At the r2SCAN on HSE06 geometries level, an O$_{N}$-O$_{i}$ pair in beta-Si$_{3}$N$_{4}$ (P6$_{3}$/m) (charge 0, spin 1/2, on the N site with 3 Si at a mean 1.73 Å, about Cs symmetry, nucleus: N with 3 Si at 1.74 Å, 2.63 Å from the atom with the most spin) (remark: in a test radical the isotropic part was over 25% off the all-electron value) shows an a$_{iso}$(¹⁴N) of 0.70 MHz and a dipolar hyperfine coupling T of ¹⁴N (A∥ = A$_{iso}$ + 2T) of 1.13 MHz.

At the PBEsol on HSE06 geometries level, a V$_{B}$-V$_{N}$ pair in h-BN (P6$_{3}$/mmc) (at the measured lattice, charge -1, spin 1/2, about C2v symmetry, nucleus: N with 3 B at 1.44 to 1.50 Å, 2.48 Å from the atom with the most spin, mean of 2 alike) shows an a$_{iso}$(¹⁴N) of 8.88 MHz, a dipolar hyperfine coupling T of ¹⁴N (A∥ = A$_{iso}$ + 2T) of 1.35 MHz, an e²Qq/h (¹⁴N) of 0.22 MHz and a local spin population from Voronoi analysis of 0.022 electrons.

According to PBEsol on HSE06 geometries, a B$_{Ga}$-N$_{i}$ pair in wurtzite GaN (charge +2, spin 1/2, about Cs symmetry, nucleus: N with 1 B at 1.46 Å and 3 Ga at 1.94 to 2.07 Å, 2.41 Å from the atom with the most spin) has an a$_{iso}$(¹⁴N) of 6.23 MHz, a dipolar hyperfine coupling T of ¹⁴N (A∥ = A$_{iso}$ + 2T) of 1.36 MHz, an e²Qq/h (¹⁴N) of -1.15 MHz and a local spin population from Voronoi analysis of 0.024 electrons.

According to PBEsol on HSE06 geometries, interstitial N in wurtzite AlN (P63mc) (charge +2, spin 1/2, about C1 symmetry, nucleus: N with 1 N at 1.19 Å and 1 Al at 1.93 Å, part of the defect and with the most spin) has an a$_{iso}$(¹⁴N) of 12.0 MHz, a dipolar hyperfine coupling T of ¹⁴N (A∥ = A$_{iso}$ + 2T) of 28.3 MHz, an e²Qq/h (¹⁴N) of 3.98 MHz and a local spin population from Voronoi analysis of 0.520 electrons.

According to r2SCAN on HSE06 geometries, Cu on Si's site in Si2N2O (Cmc21) (charge -2, spin 1/2, about C1 symmetry, nucleus: N with 2 Si at 1.64 Å and 1 Cu at 2.02 Å, 2.02 Å from the atom with the most spin) (remark: in a test radical the isotropic part was over 25% off the all-electron value) has an a$_{iso}$(¹⁴N) of 6.55 MHz and a dipolar hyperfine coupling T of ¹⁴N (A∥ = A$_{iso}$ + 2T) of 1.85 MHz.

At the PBEsol on HSE06 geometries level, a N$_{O}$ center in monoclinic ZrO$_{2}$ (charge +2, spin 1/2, on the O site with 3 Zr at a mean 2.09 Å, about C1 symmetry, nucleus: N with 1 O at 1.38 Å and 2 Zr at 2.15 to 2.26 Å, part of the defect and with the most spin) shows an a$_{iso}$(¹⁴N) of 20.9 MHz, a dipolar hyperfine coupling T of ¹⁴N (A∥ = A$_{iso}$ + 2T) of 35.2 MHz, an e²Qq/h (¹⁴N) of -6.34 MHz and a local spin population from Voronoi analysis of 0.696 electrons.

According to DD-PBE0 on HSE06 geometries, a N$_{O}$-Si$_{In}$ pair in bixbyite In$_{2}$O$_{3}$ (Ia$\bar{3}$) (charge +3, spin 1/2, on the In site with 6 O at a mean 2.19 Å, about C1 symmetry, nucleus: N with 1 O at 1.36 Å and 1 Si at 1.79 Å, part of the defect and with the most spin) has an a$_{iso}$(¹⁴N) of 31.5 MHz, a dipolar hyperfine coupling T of ¹⁴N (A∥ = A$_{iso}$ + 2T) of 37.2 MHz, an e²Qq/h (¹⁴N) of -5.16 MHz and a local spin population from Voronoi analysis of 0.717 electrons.

According to HSE06, a B$_{Si}$-N$_{O}$ pair in low quartz (SiO$_{2}$) (charge -1, spin 1/2, about C1 symmetry, nucleus: N with 1 B at 1.53 Å and 1 Si at 1.69 Å, part of the defect and with the most spin) has an a$_{iso}$(¹⁴N) of 25.7 MHz, a dipolar hyperfine coupling T of ¹⁴N (A∥ = A$_{iso}$ + 2T) of 40.0 MHz, an e²Qq/h (¹⁴N) of 5.74 MHz, a nuclear quadrupole coupling asymmetry η of 0.68, a local spin population from Voronoi analysis of 0.874 electrons and an integrated s spin density inside the atomic PAW sphere of 0.020 electrons.

At the HSE06 level, a N$_{C}$-H$_{i}$ pair in 4H-SiC (4H polytype, charge +1, spin 1/2, on the quasi-cubic site of C, about Cs symmetry, nucleus: N with 4 Si at 1.89 to 1.92 Å, part of the defect, 2.3 Å from the atom with the most spin) (remark: this charge is never the stable one) shows an a$_{iso}$(¹⁴N) of 7.45 MHz, a dipolar hyperfine coupling T of ¹⁴N (A∥ = A$_{iso}$ + 2T) of 1.26 MHz, an e²Qq/h (¹⁴N) of -0.11 MHz, a nuclear quadrupole coupling asymmetry η of 0.66, a local spin population from Voronoi analysis of 0.022 electrons and an integrated s spin density inside the atomic PAW sphere of 0.003 electrons.